DFT results

We ran r²SCAN on a (111)-oriented SnAl2MgN4 surface in I-42m (remark: may be polar) and found that its surface formation energy is 2.49 J/m².

When a (112)-oriented NaClF4 surface in I4/mcm is calculated with r²SCAN, the surface formation energy is 0.20 J/m².

When a (0001)-oriented Mg2CaP2 surface in P-3m1 is calculated with r²SCAN+rVV10, the surface formation energy is 0.88 J/m².

When a (11-22)-oriented Mn3Ti2Si surface in P6_3/mmc is calculated with r²SCAN, the surface formation energy is 2.16 J/m².

When the (110) surface of Ca3SbN in Pm-3m is calculated with r²SCAN (remark: may be polar), the surface formation energy is 1.69 J/m².

We ran r²SCAN on a (0001)-oriented MgZn2-type Tc2Sc surface and found that its surface formation energy is 2.34 J/m².

We ran r²SCAN on a (100)-oriented beta-B2O3 surface in Cmc2_1 and found that its surface formation energy is 0.81 J/m². In experiments on B2O3 (phase not stated), the mean surface energy is 0.096 J/m² (solid).

When the (010) surface of MnCoB3 in Cmcm is calculated with r²SCAN, the surface formation energy is 1.64 J/m².

We ran r²SCAN on the (100) surface of Sm3Co2Ge4 in C2/m and found that its surface formation energy is 1.23 J/m².

We ran r²SCAN on a (130)-oriented Co4SrB4 surface in P4_2/n and found that its surface formation energy is 1.67 J/m².

We ran r²SCAN+rVV10 on a (310)-oriented CdHg2S3 surface in Cmc2_1 (remark: perhaps lowered by a distortion) and found that its surface formation energy is 0.38 J/m².

When a (100)-oriented ReTa surface in Pm-3m is calculated with r²SCAN, the surface formation energy is 3.76 J/m².

When a (111)-oriented Fe3Cr surface in Pm-3m is calculated with r²SCAN, the surface formation energy is 2.27 J/m².

We ran r²SCAN on a (0001)-oriented InNbHfC surface in P-3m1 and found that its surface formation energy is 1.96 J/m².

When a (114)-oriented Mg4TeSe2S surface in P-4m2 is calculated with r²SCAN, the surface formation energy is 0.49 J/m².

We ran r²SCAN on a (310)-oriented AlLa surface in Cmcm and found that its surface formation energy is 1.07 J/m².

We ran r²SCAN on a (110)-oriented CoLu4Ge8 surface in Pmm2 (no spin) and found that its surface formation energy is 1.21 J/m².

We ran r²SCAN on a (061)-oriented CuZr2Ge4 surface in Cmcm and found that its surface formation energy is 1.37 J/m².

When a (10-1)-oriented NiHf2As surface in P2_1/m (no spin) is calculated with r²SCAN, the surface formation energy is 1.67 J/m².

We ran r²SCAN+rVV10 on a (100)-oriented NaB3H8 surface in Pmn2_1 and found that its surface formation energy is 0.15 J/m².

When a (010)-oriented NiGd2BaO5 surface in Immm is calculated with r²SCAN+U, the surface formation energy is 0.98 J/m².

When a (101)-oriented chalcopyrite InLiSe2 surface is calculated with r²SCAN, the surface formation energy is 0.48 J/m².

When a (110)-oriented elpasolite AlLiNa2H6 surface is calculated with r²SCAN, the surface formation energy is 0.55 J/m².

We ran r²SCAN+U on the (103) surface of MgFeCrO4 in Imma (remark: may be polar) and found that its surface formation energy is 1.74 J/m².